First-principles data

r2SCAN gives an N vacancy in a stack of monoclinic HfO2(010) between TiN(001) electrodes with 3.7 more O per nm² (site in the electrode's interface layer (interface 1), CN(Ti) = 5, 9.4×10¹³ cm⁻²) (remark: one site in one model) a shortest distance across the vacancy, Ti-Ti of 3.05 Å.

r2SCAN predicts that an N vacancy in a stack of monoclinic ZrO2(010) between TiN(001) electrodes (in the electrode's outer plane at interface 1, at a site bonded to 5 Ti, 9.2×10¹³ per cm²) (remark: one site in one model) has a shortest distance across the vacancy, Ti-Ti of 3.08 Å.

r2SCAN predicts that an N vacancy in a stack of orthorhombic Hf0.5Zr0.5O2 between TiN(111) electrodes with 5.6 more O per nm² (3.5 Å into the electrode, measured from interface 1, bonded to 6×Ti, 6.3×10¹³/cm²) (remark: one site in one model) has a shortest distance across the vacancy, Ti-Ti of 3.10 Å.

r2SCAN gives an N vacancy in a TiN(001)–a-Ta<sub>2</sub>O<sub>5</sub>–TiN(001) sandwich containing 5.2 surplus O atoms per nm² (4.3 Å into the electrode, measured from interface 1, bonded to 6×Ti, 8.6×10¹³/cm²) (remark: one site in one model) a shortest distance across the vacancy, Ti-Ti of 3.02 Å.